Simulation summary

crystal; space group; theory; result
Ge3Li8Zn2; R-3c, No. 167; DFT-r2SCAN; "reflectance dip wavelength 420 nm; reflectivity at the dip wavelength 48 %"
C10H6N2O4; P-1; r²SCAN+rVV10; "occupation n_2p per C atom 2.7; mean energy of the filled carbon 2p states measured from the valence band edge -4.60 eV; occupation n_1s per H atom 0.7; mean energy of the filled hydrogen 1s states measured from the valence band edge -5.50 eV; occupation n_2p per O atom 4.3; mean energy of the filled oxygen 2p states measured from the valence band edge -3.49 eV"
SnTi2Zn5; Pbam, No. 55; DFT-r2SCAN; "free-carrier plasma energy without interband screening 4.08 eV; minimum Drude plasma frequency over polarization directions 3.82 eV; position of the lowest plasmon resonance 14.10 eV; absorptance averaged over the solar spectrum in the opaque limit 49 %; visible transmittance T_vis at a film thickness of 10 nm 26 %; width of the hyperbolic frequency range 0.00 eV"
CsAc2F7; Cmmm; DFT-r2SCAN; "NN Ac–F separation 2.42 Å; NN Cs–F separation 3.35 Å"
HfInIrRh; F-43m, No. 216; DFT-r2SCAN; "Hf 5d contribution to N(E_F) in states per eV per Hf atom 0.42; Rh 4d contribution to N(E_F) in states per eV per Rh atom 1.14; Ir 5d contribution to N(E_F) in states per eV per Ir atom 0.70; In 5s contribution to N(E_F) in states per eV per In atom 0.037; In 5p contribution to N(E_F) in states per eV per In atom 0.30"
Co5Ga4Zn; P4/mmm, No. 123; DFT-r2SCAN; "Bader volume averaged over Co sites 12.0 Å^3; Bader volume averaged over Zn sites 11.3 Å^3; Bader volume averaged over Ga sites 11.4 Å^3"
V6PdGe; Pm-3; DFT-r2SCAN; net magnetic moment μ 0.00 μB/atom
Cu7Se2S2; Cmmm; DFT-r2SCAN; worst-axis ρ_0λ 31.6 ×10⁻¹⁶ Ω m²